Calculated properties

Formula, Space group, Functional, Remark, Formation energy per atom [eV per atom]
Al5AsN3P, #160, DFT-PBEsol, -, -0.75
Cu2Ni3Pt, #164, optB88-vdW, doubtful: it includes the strain energy of another functional's geometry, -0.04
Se5Sn3TeZn3, #12, PET-OMAD-S (machine-learned potential), -, -0.34
CoPt5, #123, DFT (LDA), doubtful: it includes the strain energy of another functional's geometry, -0.02
LaErNi4Ga2, P-6m2, PET-OMat-S (machine-learned potential), -, -0.54
Sc3Au4, I4/mmm, DFT-r2SCAN, -, -0.78
Ga4Ni3Sr2Zn, #115, AM05, doubtful: it includes the strain energy of another functional's geometry, -0.35
MnPt7, #139, DFT-PBEsol, -, -0.17
Au7Ru, #225, vdW-DF3-opt1, -, 0.22
Cr6NiPt, #200, r2SCAN+rVV10, "doubtful: a missing or small moment may come from starting with too little spin, or none", 0.24
As2Ga3P2Sb, #8, r2SCAN+D3(BJ), doubtful: it includes the strain energy of another functional's geometry, -0.17
CuTaTi, #129, PET-OMat-S (machine-learned potential), -, 0.00
Ge8S3Se4Te, P4/mmm, DFT (LDA), -, -0.31
Ag3Co3CuRh, #115, DFT (LDA), doubtful: it includes the strain energy of another functional's geometry, 0.37
CaCuAsF, P4/nmm, TM, doubtful: it includes the strain energy of another functional's geometry, -1.80
Mg3Pb4S7, R-3m, SOGGA, doubtful: it includes the strain energy of another functional's geometry, -0.86
Pt3Ta4, #191, DFT-PBEsol, -, -0.49
Cu3VZr2, #123, PET-OMat-S (machine-learned potential), -, 0.03
NbRh6V, #187, DFT-HSE06, doubtful: it includes the strain energy of another functional's geometry, -0.57
Be3CdMg3S7, #160, BEEF-vdW, doubtful: it includes the strain energy of another functional's geometry, -1.11
F3HgK, #221, vdW-DF3-opt2, -, -1.99
FeInRh2, #123, DFT-PBEsol, -, -0.18
S8VW3, #187, BEEF-vdW, -, -0.86
KNbO6Sc2, #12, SevenNet-0 (machine-learned potential), -, -2.91